Calculated properties

PBEsol run on hexagonal Ni2Ge (P63/mmc, hexagonal), substitutional silicon on the germanium site (Si_Ge), 1 of 12 replaced finished: electronic DOS in a window of about ±0.4 eV centered on the Fermi energy = 0.555 states/eV per atom
r²SCAN run on In2Ga4PAs5 (Pm) finished: calculated largest gap near EF = 0.335 eV, calculated occupied-unoccupied gap = 0.335 eV
PBE run on trigonal Al6P2NAs3 (P31m, trigonal), substitutional tin on the aluminum site (Sn_Al) (site 1 of 3), 1 of 18 replaced finished: substitutional energy = 2.28 eV
PBE run on monoclinic Nb4V2C3 (C2/m, monoclinic) finished: formation energy = -0.49 eV atom⁻¹
WC run on (111) L12-ordered Au3Cu surface, film 11.5 angstroms in thickness (remark: doubtful) finished: electronic DOS in a window of about ±0.2 eV centered on the Fermi energy = 0.420 states/eV per atom
PBEsol run on NiP (Pbca), (010) surface, 3.4 Å film finished: electronic DOS in a window of about ±0.4 eV centered on the Fermi energy = 0.498 states/eV per atom
optB88-vdW run on (110) orthorhombic TiSiGe surface (F222, orthorhombic), film 8.4 angstroms in thickness finished: workfunction = 4.03 eV
PBE run on delta-WN (P-6m2), (11-20) surface, 7.2 Å film finished: surface energy σ = 1.76 J m-2
rev-vdW-DF2 run on rhombohedral GeBiSbS4 (R3m, rhombohedral), 2D sheet, 2-layer (remark: doubtful) finished: VBM depth below vacuum = 5.79 eV
r²SCAN run on orthorhombic SnHf2SiO8 (Imm2, orthorhombic) finished: cell volume per atom = 11.2 A^3/atom
rev-vdW-DF2 run on trigonal HfSeTe (P3m1, trigonal) finished: electronic DOS in a window of about ±0.2 eV centered on the Fermi energy = 0.154 states/eV per atom, mean Fermi velocity ⟨vF⟩ = 3.575 10⁵ m/s
PET-MAD-S 1.6 (machine-learned potential) run on (100) tetragonal SnSi2Ge3 surface (I-4m2, tetragonal), d_slab = 4.1 Å, hydrogen termination finished: surface formation energy with respect to the bulk and H2 molecules = 0.354 J m-2
SevenNet-l3i5 (machine-learned potential) run on trigonal HfWC (P3m1, trigonal) finished: bulk modulus B = 246 GPa
PBE run on TlIn (R-3m) finished: electronic DOS in a window of about ±0.4 eV centered on the Fermi energy = 0.529 states/eV per atom
PET-OMat-S+D3(BJ) (machine-learned potential) run on monoclinic MgCd4STe4 (Cm, monoclinic), neutral tellurium vacancy defect (v_Te) (site 2 of 4), 30-atom cell, μi = μi(pure element) finished: formation energy E_f = 2.56 eV
r2SCAN+D3(BJ) run on trigonal Ga2TeSe (P3m1, trigonal), 2D sheet, 1L (remark: doubtful) finished: electron affinity (EA) = 3.64 eV
LDA run on (100) tetragonal ZrO2 surface (P42/nmc, tetragonal), film 7.2 angstroms in thickness (remark: doubtful: it includes the strain energy of another functional's geometry) finished: surface energy σ = 1.35 J m-2; vs experimental value: ZrO2 (tetragonal, P42/nmc): mean surface energy 0.9 J/m² (nanostructure, surface enthalpy, nanocrystalline samples, area from XRD crystallite size, oxide melt solution calorimetry)
PBEsol+D3 run on In2GaAs3 (I-4m2), (100) surface, 6.2 Å film finished: VBM depth below vacuum = 4.84 eV
HSE06@PBE run on monoclinic InNbO4 (P2/c, monoclinic), neutral indium vacancy defect (v_In), 24-site supercell finished: calculated largest gap near EF = 2.920 eV, calculated occupied-unoccupied gap = 1.480 eV, M_tot per cell = 2.999 μ_B, max. atomic spin moment ms = 0.681 μ_B
RPBE run on (11-20) rhombohedral BeGeAs2 surface (R3m, rhombohedral), film 7.7 angstroms in thickness (remark: doubtful: it includes the strain energy of another functional's geometry) finished: surface energy σ = 0.58 J m-2
r²SCAN run on (010) TiSi2-type TiGe2 surface, film 8.7 angstroms in thickness (remark: doubtful: it includes the strain energy of another functional's geometry) finished: surface energy σ = 1.31 J m-2
PBE run on (100) MnP-type NiGe surface, film 8.1 angstroms in thickness finished: workfunction = 4.61 eV
r²SCAN run on (0001) hexagonal HfNi3 surface (P63/mmc, hexagonal), film 10.7 angstroms in thickness finished: workfunction = 4.77 eV
WC run on orthorhombic BaCaAl8 (Cmmm, orthorhombic), substitutional rubidium on the barium site (Rb_Ba), 1 of 4 replaced finished: electronic DOS in a window of about ±0.4 eV centered on the Fermi energy = 0.288 states/eV per atom